First-principles data

With PBEsol, we obtain for TaNbTe₅Se₃ in P1, #1 an average DOS within approximately ±0.4 eV of the Fermi level of 0.328 states/eV per atom and an E_mix (ref. TaNbTe₈ and TaNbSe₈, both P422) of -1.783 meV atom⁻¹.
With optB86b-vdW, we obtain for I replacing S (I_S) (next to 3 Ta) in TaWS₄ in P-6m2, #187 (1/16 substitution) an average DOS within approximately ±0.4 eV of the Fermi level of 0.256 states/eV per atom.
Calculations on As replacing S (As_S) (site 4 of 6) in PdTiMoS₆ in Cm, #8 (1/18 substitution) with PBE+D3(BJ) yield an average DOS within approximately ±0.4 eV of the Fermi level of 0.283 states/eV per atom.
With rev-vdW-DF2, we obtain for Te₅Se₃ in I4/mmm, #139 an average DOS within approximately ±0.4 eV of the Fermi level of 0.621 states/eV per atom and an ω_max(Γ) of the simulation cell of 152.0 cm⁻¹.
With PBEsol, we obtain for ordered Ta₀.₅Nb₀.₅W in P2/m, #10 an average DOS within approximately ±0.4 eV of the Fermi level of 0.718 states/eV per atom.
Calculations on Ga replacing Sb (Ga_Sb) in Mg₄InSb in R-3m, #166 (1/4 substitution) with PBEsol yield an average DOS within approximately ±0.4 eV of the Fermi level of 0.251 states/eV per atom.
Calculations on BaNb₃O₆ in R3m, #160 with PBEsol yield an average DOS within approximately ±0.4 eV of the Fermi level of 0.405 states/eV per atom.
Calculations on the (11-20) surface plane of FeSe in P6₃/mmc, #194 (film thickness 5.6 Å) with r2SCAN yield an average DOS within approximately ±0.4 eV of the Fermi level of 0.871 states/eV per atom, a spin polarisation of the electronic states near the Fermi level of -28.88 % and a maximum atom-resolved spin moment of 2.671 μ_B.
Calculations on ordered K₀.₂₅Rb₀.₇₅Bi₂ in P-4m2, #115 with PBE yield an average DOS within approximately ±0.4 eV of the Fermi level of 0.563 states/eV per atom and an E_mix (ref. KBi₂ and RbBi₂, both Fd-3m) of -0.137 meV atom⁻¹.
Calculations on a neutral N interstitial (Nᵢ) in rock-salt ScN in Fm-3m, #225 (supercell size: 32 atoms) with PBE (remark: doubtful) yield an average DOS within approximately ±0.4 eV of the Fermi level of 0.140 states/eV per atom.
With rSCAN, we obtain for W substituting for Zr (site 2 of 2) in HfZr2TiN4 in P2/m (under +1.2% of biaxial strain in the (001) plane ({0001} on the underlying hexagonal axes), 25% W) an average DOS within approximately ±0.4 eV of the Fermi level of 0.382 states/eV per atom.
Calculations on Cd replacing Al (Cd_Al) (3-fold site) in NiAl₃ in R-3m, #166 (8.33% Cd substitution) with PBE yield an average DOS within approximately ±0.4 eV of the Fermi level of 0.368 states/eV per atom.
Calculations on Si substituting for Sb (next to 4 Cu and 8 Ni) in Ni3Cu3Sb2 in P-4m2 (12.5% Si) with PBE yield an average DOS within approximately ±0.4 eV of the Fermi level of 0.538 states/eV per atom.
With PBEsol, we obtain for Au replacing Rh (Au_Rh) in Ti₂Ru₃RhAl₂ in P4/mmm, #123 (1/4 substitution) an average DOS within approximately ±0.4 eV of the Fermi level of 0.475 states/eV per atom.
With PBE, we obtain for a two-dimensional (2D) nanosheet of HfNbS₄ (remark: doubtful) an average DOS within approximately ±0.4 eV of the Fermi level of 0.556 states/eV per atom.
With PBE, we obtain for neutral Zn on the Te site (Zn_Te) (next to 6 Mn) in Mn₂ZnTe₃ in P-3m1, #164 (supercell size: 24 atoms) an average DOS within approximately ±0.4 eV of the Fermi level of 0.492 states/eV per atom, a spin polarisation of the electronic states near the Fermi level of -5.51 %, a total spin magnetic moment of the cell of 32.53 μ_B and a maximum atom-resolved spin moment of 4.014 μ_B.
With PBE, we obtain for a neutral Hf vacancy in hcp Hf in P63/mmc (36-atom cell) an average DOS within approximately ±0.4 eV of the Fermi level of 0.934 states/eV per atom.
With r2SCAN, we obtain for a neutral Al vacancy (site 1 of 8) in Ti3MoAl8 in Imm2 (24-atom cell) an average DOS within approximately ±0.4 eV of the Fermi level of 0.478 states/eV per atom.
With PBE, we obtain for ordered Hf₀.₅Ti₀.₅Si₂ in P2/c, #13 an average DOS within approximately ±0.4 eV of the Fermi level of 0.338 states/eV per atom.
With r2SCAN, we obtain for CsCl-type LiPb an average DOS within approximately ±0.4 eV of the Fermi level of 0.326 states/eV per atom.
With WC, we obtain for the (111) surface plane of pyrite-type PdSb₂ (film thickness 11.2 Å) an average DOS within approximately ±0.4 eV of the Fermi level of 0.447 states/eV per atom.
With r2SCAN+D3(BJ)-ATM, we obtain for L12 Cu3Ag in Pm-3m an average DOS within approximately ±0.4 eV of the Fermi level of 0.296 states/eV per atom and a ΔE_mix vs. Fm-3m Ag and Fm-3m Cu of 113.2 meV atom⁻¹.
Calculations on a neutral S interstitial (Sᵢ) in NbSnS₂Se₂ in P3m1, #156 (supercell size: 24 atoms) with LDA yield an average DOS within approximately ±0.4 eV of the Fermi level of 0.280 states/eV per atom.
With AM05, we obtain for a neutral Ge vacancy defect (Vac_Ge) (next to 1 C) in Ge₃C in R3m, #160 (supercell size: 28 atoms) an average DOS within approximately ±0.4 eV of the Fermi level of 0.179 states/eV per atom.